DFT results

hybrid DFT (HSE06) predicts that Li2TlPuCl8 [Cmmm] has a computed band-gap energy of 1.83 eV.